At the r²SCAN+U level, O10P2SrV2 [Fdd2] shows an electrons per atom (filled shells, V 3d) of 3.0, a band centre from the valence band top (filled shells, V 3d) of -3.14 eV, an electrons per atom (filled shells, P 3p) of 1.0, a band centre from the valence band top (filled shells, P 3p) of -6.20 eV, an electrons per atom (filled shells, O 2p) of 5.0 and a band centre from the valence band top (filled shells, O 2p) of -3.78 eV.

According to r²SCAN+U, H2Ni3O10RaV2 [R-3m] has an electrons per atom (filled shells, H 1s) of 0.3 and a band centre from the valence band top (filled shells, H 1s) of -7.01 eV.

At the r²SCAN+rVV10 level, Ag3Co(NH3)2(CN)6 [C2/c] shows an electrons per atom (filled shells, Ag 4d) of 9.8, a band centre from the valence band top (filled shells, Ag 4d) of -2.30 eV, an electrons per atom (filled shells, Co 3d) of 7.6, a band centre from the valence band top (filled shells, Co 3d) of -3.09 eV, an electrons per atom (filled shells, C 2p) of 2.5 and a band centre from the valence band top (filled shells, C 2p) of -4.29 eV.

At the r²SCAN+rVV10 level, Nb5RhTe12 [C2/m] shows an electrons per atom (filled shells, Te 5p) of 4.1 and a band centre from the Fermi level (filled shells, Te 5p) of -3.08 eV.

According to r²SCAN+rVV10, SbTlZn [Pnma] has an electrons per atom (filled shells, Zn 3d) of 10, a band centre from the valence band top (filled shells, Zn 3d) of -7.36 eV, an electrons per atom (filled shells, Tl 6s) of 1.8, a band centre from the valence band top (filled shells, Tl 6s) of -5.46 eV, an electrons per atom (filled shells, Tl 6p) of 1.4 and an electrons per atom (filled shells, Sb 5s) of 1.7.

According to r²SCAN, Ag3BaGe [I4mm] has an electrons per atom (filled shells, Ba 5p) of 6.0, a band centre from the Fermi level (filled shells, Ba 5p) of -13.80 eV, an electrons per atom (filled shells, Ag 4d) of 9.8, a band centre from the Fermi level (filled shells, Ag 4d) of -4.85 eV, an electrons per atom (filled shells, Ge 4s) of 1.7 and a band centre from the Fermi level (filled shells, Ge 4s) of -8.43 eV.

At the r²SCAN level, AuGaPd2 [P4/mmm] shows an electrons per atom (filled shells, Pd 4d) of 9.3, a band centre from the Fermi level (filled shells, Pd 4d) of -3.24 eV, an electrons per atom (filled shells, Au 5d) of 9.8, a band centre from the Fermi level (filled shells, Au 5d) of -4.07 eV, an electrons per atom (filled shells, Ga 4s) of 1.0 and a band centre from the Fermi level (filled shells, Ga 4s) of -7.75 eV.

According to r²SCAN+rVV10, C18H4F10N2O [P1] has an electrons per atom (filled shells, N 2p) of 3.4, a band centre from the valence band top (filled shells, N 2p) of -3.72 eV, an electrons per atom (filled shells, F 2p) of 5.2 and a band centre from the valence band top (filled shells, F 2p) of -6.65 eV.

At the r²SCAN level, Cu2ZnSnSe3S [Cm] shows an electrons per atom (filled shells, Sn 5p) of 2.0, an electrons per atom (filled shells, Se 4p) of 4.8, a band centre from the Fermi level (filled shells, Se 4p) of -3.80 eV, an electrons per atom (filled shells, S 3p) of 4.9 and a band centre from the Fermi level (filled shells, S 3p) of -4.36 eV.

At the r²SCAN+U level, La4MgO12Ti3 [P-1] shows an electrons per atom (filled shells, La 5d) of 1.2, a band centre from the valence band top (filled shells, La 5d) of -5.42 eV, an electrons per atom (filled shells, La 4f) of 0.2, a band centre from the valence band top (filled shells, La 4f) of -4.42 eV, an electrons per atom (filled shells, Ti 3d) of 2.0 and a band centre from the valence band top (filled shells, Ti 3d) of -4.47 eV.

According to r²SCAN, RbHPO3F [P21/c] has an electrons per atom (filled shells, O 2p) of 5.0, a band centre from the valence band top (filled shells, O 2p) of -2.19 eV, an electrons per atom (filled shells, F 2p) of 5.6 and a band centre from the valence band top (filled shells, F 2p) of -4.84 eV.

At the r²SCAN+rVV10 level, ClCrTe [P3m1] shows an electrons per atom (filled shells, Cr 3d) of 4.8, a band centre from the valence band top (filled shells, Cr 3d) of -2.17 eV, an electrons per atom (filled shells, Te 5s) of 1.8, a band centre from the valence band top (filled shells, Te 5s) of -10.97 eV, an electrons per atom (filled shells, Te 5p) of 4.3 and a band centre from the valence band top (filled shells, Te 5p) of -2.46 eV.

According to r²SCAN+U, Mg30NiO32Sr [P4/mmm] has an electrons per atom (filled shells, Ni 3d) of 8.2, a band centre from the valence band top (filled shells, Ni 3d) of -2.51 eV, an electrons per atom (filled shells, O 2p) of 5.5 and a band centre from the valence band top (filled shells, O 2p) of -2.26 eV.

According to r²SCAN+U, Cr2O12P3Te [Cc] has an electrons per atom (filled shells, Cr 3d) of 4.0, a band centre from the valence band top (filled shells, Cr 3d) of -2.96 eV, an electrons per atom (filled shells, P 3p) of 1.0, a band centre from the valence band top (filled shells, P 3p) of -6.40 eV, an electrons per atom (filled shells, Te 5s) of 1.9 and a band centre from the valence band top (filled shells, Te 5s) of -10.65 eV.

According to r²SCAN, NiPt5Rh2 [Fmmm] has an electrons per atom (filled shells, Ni 3d) of 8.7, a band centre from the Fermi level (filled shells, Ni 3d) of -2.14 eV, an electrons per atom (filled shells, Rh 4d) of 8.2, a band centre from the Fermi level (filled shells, Rh 4d) of -2.79 eV, an electrons per atom (filled shells, Pt 5d) of 8.9 and a band centre from the Fermi level (filled shells, Pt 5d) of -3.64 eV.

According to r²SCAN+rVV10, C18H12N6O4Zn [C2] has an electrons per atom (filled shells, N 2p) of 3.4, a band centre from the valence band top (filled shells, N 2p) of -5.06 eV, an electrons per atom (filled shells, H 1s) of 0.7 and a band centre from the valence band top (filled shells, H 1s) of -6.12 eV.